Computed values

orthorhombic perovskite GdO3Ru by r2SCAN → calculated band gap 0.00 eV
Be3Cu2Y (P6/mmm) by r2SCAN → density 5.24 g/cm³, energy above competing phases 34 meV/atom, cohesive energy 4.06 eV/atom, states at Fermi level 0.49 per eV per atom
AgF4Mn (P21/c) by PBE → density 4.50 g/cm³, energy above competing phases -1 meV/atom, cohesive energy 3.82 eV/atom
CoFe7N (I-4m2) by r2SCAN → density 7.66 g/cm³, energy above competing phases 33 meV/atom, cohesive energy 4.76 eV/atom, states at Fermi level 0.42 per eV per atom
Sr7Mn2O11 (I4/mmm), double counting: following, kelvin: 600 by PBEsol+DMFT at 600 K, paramagnetic → paramagnet's gap by DMFT 1.1 eV, paramagnet's largest lasting local moment along one axis by DMFT 2.9 μB, largest instantaneous local moment along one axis by DMFT 3.12 μB
LiMnH2 (P4/mmm) by r2SCAN → formation energy -0.13 eV per atom
F8GeMn (Imm2) by r2SCAN → volume 11.2 Å³ per atom
CoGeLi (Pnma) by r2SCAN → calculated band gap 0.00 eV
Mg2N5NbTi2 (P63mc) by r2SCAN → shear modulus 175 GPa, Young's modulus 421 GPa
S4SnTl3 (I-43m) by r2SCAN → volume 26.5 Å³ per atom
MgPS4Tl (C2/m) by r2SCAN+rVV10 → volume 23.8 Å³ per atom
Rb4Cu2Mg5S8 (P-42m) by r2SCAN → calculated band gap 2.23 eV
Os3Si3Ti2W (Ima2) by PBE → volume 14.4 Å³ per atom
F6HgNi (R-3) by r2SCAN → volume 11.4 Å³ per atom
CrF6K2Mg (P4/mmm) by PBE+U → formation energy -3.23 eV per atom
ScHfOs2Ir6 (Amm2), no spin by r2SCAN → calculated band gap 0.00 eV
AlIrLa (P4/nmm) by PBE → formation energy -0.74 eV per atom
Cu3Mg3Pd4Pt2 (P-4m2), ISPIN = 1 by r2SCAN → shear modulus 45 GPa, Young's modulus 122 GPa
Br5In4Na (Amm2) by r2SCAN+rVV10 → formation energy -0.89 eV per atom
Li2MgPb5 (C2/m) by r2SCAN → volume 26.8 Å³ per atom
Nb2CoB2 (Immm) by r2SCAN → shear modulus 189.2 GPa, Young's modulus 462 GPa
GaK2NaP2 (Ibam) by rev-vdW-DF2 → net magnetic moment 0.00 μB per atom
As2K2OV2 (I4/mmm) by r2SCAN (remark: the magnetic order is undecided) → largest atomic moment 1.51 μB, magnetisation 0.32 T, size of the spin polarisation at Fermi level 80 %, lead of parallel spins over the best other order 0.6 meV per magnetic atom
CuLi2Ni3Si2 (P-4m2) by r2SCAN → density 6.06 g/cm³, energy above competing phases 11 meV/atom, cohesive energy 4.20 eV/atom, states at Fermi level 0.46 per eV per atom
lithium orthotantalate (C2/c) by r2SCAN → net magnetic moment 0.00 μB per atom
rhombohedral cesium lead fluoride by r2SCAN+rVV10 → shear modulus 7 GPa, Young's modulus 20 GPa
F6FeHg (P-1) by r2SCAN+U+rVV10 → largest atomic moment 3.31 μB, magnetisation 0.00 T, lead of parallel spins over the best other order -2 meV per magnetic atom
BaNi(BO3)2 (R-3) by r2SCAN+U → calculated band gap 1.72 eV
F6Na2U (P-1) by r2SCAN+U → density 5.71 g/cm³ [experiment: F6Na2U (α, cubic fluorite, Fm-3m): density 5.08 g/cm³ (X-ray diffraction)]
FFrI (I4/mmm) by r2SCAN+rVV10 → density 5.86 g/cm³, energy above competing phases 4 meV/atom
KAg2ZrF8 (P-1) by r2SCAN → density 4.40 g/cm³, cohesive energy 4.34 eV/atom, states at Fermi level 0.08 per eV per atom
MnFe3N (P4/mmm) by r2SCAN → formation energy -0.18 eV per atom